First-principles data

Formula & Space group & Case & Functional & E$_{strained}$ − E$_{unstrained}$ [meV atom⁻¹] & Average in-plane stress (tensile positive) [GPa] \\
\hline
ZrSe$_{2}$I$_{2}$ & C2/m & +2% biaxial strain parallel to (001), zero out-of-plane strain & r2SCAN+D3(BJ) & 5.671 & 1.334 \\
ordered InP$_{0.5}$As$_{0.25}$Sb$_{0.25}$ & P3m1 & -3% biaxial strain parallel to (0001), zero out-of-plane strain & DFT (r2SCAN) & 23.76 & -4.724 \\